First-principles data

| Compound | System | Theory | Remark | Result |
|---|---|---|---|---|
| SiHCl₃ adsorbed on the (0001) face of β-Si₃N₄ carrying 6.0 × 10¹⁴ cm⁻² NH₂ and 6.0 × 10¹⁴ cm⁻² NH | non-dissociative adsorption, θ = 0.67 nm⁻² | r²SCAN+rVV10 | - | shortest nonbonded Si···N distance between adsorbate Si and surface N 3.23 Å; largest adsorption-induced change in Si-Cl bond length 0.019 Å; largest adsorption-induced change in Si-H bond length -0.017 Å |
| SiH₄ adsorbed on GaN(0001) with NH₂ on 3/4 of the top Ga atoms and NH₃ on the remaining 1/4 | non-dissociative adsorption, θ = 0.95 nm⁻² | r²SCAN+rVV10 | the slab has an unscreened polarization field | shortest nonbonded Si···N distance between adsorbate Si and surface N 3.27 Å; largest adsorption-induced change in Si-H bond length 0.004 Å |
| SiH₄ adsorbed on α-cristobalite SiO₂(101) with 4.9 NH₂ per nm² | non-dissociative adsorption, θ = 0.61 nm⁻² | r²SCAN+rVV10 | the surface is metastable, as it has a lower form | shortest nonbonded Si···N distance between adsorbate Si and surface N 3.29 Å; largest adsorption-induced change in Si-H bond length 0.012 Å |